[r2SCAN+rVV10] clean (1̄11) face of ZrO₂ in the monoclinic phase, Si atom (bonded to 2 H and 2 N, and to O of the surface) of intact adsorbed SiH2(NHtBu)2, coverage 0.75 per nm²: shortest bond length Si-H = 1.49 Å, longest bond length Si-H = 1.68 Å, shortest bond length Si-N = 1.79 Å, longest bond length Si-N = 1.85 Å, bond length Si-O (to the surface) = 1.73 Å, height above the adsorbate-free surface's top heavy atom = 1.2 Å
[r2SCAN+rVV10] α-cristobalite SiO₂(101) slab with single (Q3) silanols at a coverage of 4.9 nm⁻², Si atom (in a molecule with no bond to the surface; bonded to 3 H and N) of intact adsorbed SiH3(NEt2), coverage 0.61 per nm²: shortest bond length Si-H = 1.48 Å, longest bond length Si-H = 1.49 Å, bond length Si-N = 1.75 Å, height above the adsorbate-free surface's top heavy atom = 2.4 Å